Computed values

NiAsTe (Pmn21) by HISS => electronic DOS in a window of about ±0.2 eV centered on the Fermi energy 0.397 states/eV per atom